Hf2Mg3 (R-3m) / PBEsol (remark: without LO-TO splitting) / highest zone-center phonon 250 cm-1
Fe2Pt5Ni3 (P4/mmm) / PET-OMat-S (machine-learned potential) (remark: without LO-TO splitting) / highest zone-center phonon 246 cm-1
Mo8W (I4/mmm) / PET-OMat-S (machine-learned potential) (remark: without LO-TO splitting) / highest zone-center phonon 255 cm-1
Fe6Ga (R-3m) / MACE-MPA-0 (machine-learned potential) (remark: without LO-TO splitting) / highest zone-center phonon 247 cm-1
GaCd2AgO4 (I-42m) / SevenNet-l3i5 (machine-learned potential) (remark: without LO-TO splitting) / highest zone-center phonon 594 cm-1
Mo4V (R-3m) / SevenNet-0 (machine-learned potential) (remark: without LO-TO splitting) / highest zone-center phonon 160 cm-1
Al3TiHf2 (P63/mmc) / MACE-MPA-0 (machine-learned potential) (remark: without LO-TO splitting) / highest zone-center phonon 355 cm-1
PdCaAs2 (Cmcm) / PET-OMat-S (machine-learned potential) (remark: without LO-TO splitting) / highest zone-center phonon 253 cm-1
VSnO2 (R-3m) / PBEsol (remark: without LO-TO splitting) / highest zone-center phonon 490 cm-1
Y3PSb2 (I4/mmm) / PET-OMAD-S (machine-learned potential) (remark: without LO-TO splitting) / highest zone-center phonon 289 cm-1
Ac2SrS2H4 (I4/mmm) / PET-MAD-S 1.6+D3(BJ) (machine-learned potential) (remark: without LO-TO splitting) / highest zone-center phonon 1052 cm-1
Zn3ZrY2 (P-3m1) / PET-OMAD-S (machine-learned potential) (remark: without LO-TO splitting) / highest zone-center phonon 180 cm-1
Sr2ZnPBi (P21/m) / PBEsol (remark: without LO-TO splitting) / highest zone-center phonon 363 cm-1
ordered In0.8Ga0.2As0.2Sb0.8 (Imm2) / PBEsol (remark: without LO-TO splitting) / highest zone-center phonon 205 cm-1
AlCuF6 (R-3) / PBEsol (remark: without LO-TO splitting) / highest zone-center phonon 588 cm-1
Pt2Co3Fe5 (P4/mmm) / r²SCAN (remark: without LO-TO splitting) / highest zone-center phonon 299 cm-1
SnPd4Sc2Mg (R-3m) / PBEsol (remark: without LO-TO splitting) / highest zone-center phonon 272 cm-1
TaVGe (P4/nmm) / PET-OMat-S (machine-learned potential) (remark: without LO-TO splitting) / highest zone-center phonon 313 cm-1
Pb2RuKO6 (P21/c) / r²SCAN (remark: doubtful; without LO-TO splitting) / highest zone-center phonon 637 cm-1
Ti3AsSe3 (P63/m) / PET-OMat-S (machine-learned potential) (remark: without LO-TO splitting) / highest zone-center phonon 306 cm-1
Al2ZnNi2 (P-3m1) / PET-OMat-S (machine-learned potential) (remark: without LO-TO splitting) / highest zone-center phonon 365 cm-1
InNi2Y (R-3m) / MACE-MPA-0 (machine-learned potential) (remark: without LO-TO splitting) / highest zone-center phonon 182 cm-1
MgZrZn2 (P4/mmm) / PBEsol (remark: without LO-TO splitting) / highest zone-center phonon 242 cm-1
Ag8Ge (I4/mmm) / PBEsol (remark: without LO-TO splitting) / highest zone-center phonon 154 cm-1
PbCs2BrI3 (Immm) / PBEsol (remark: without LO-TO splitting) / highest zone-center phonon 107 cm-1
Al5ScN6 (P31m) / PBEsol (remark: without LO-TO splitting) / highest zone-center phonon 747 cm-1
SrBa2S3 (Immm) / PBEsol (remark: without LO-TO splitting) / highest zone-center phonon 212 cm-1
GaInS2Se (Cmc21) / PET-OMAD-S+D3(BJ) (machine-learned potential) (remark: without LO-TO splitting) / highest zone-center phonon 380 cm-1
ordered CaCu2Si0.5Ge0.5 (P-3m1) / PBEsol (remark: without LO-TO splitting) / highest zone-center phonon 330 cm-1
GaInCa3 (Cmcm) / MACE-MPA-0 (machine-learned potential) (remark: without LO-TO splitting) / highest zone-center phonon 167 cm-1
Tl2PtCl5Br (I4mm) / PBEsol (remark: without LO-TO splitting) / highest zone-center phonon 340 cm-1
Zn2GeTe4 (I-42m) / PBEsol (remark: without LO-TO splitting) / highest zone-center phonon 220 cm-1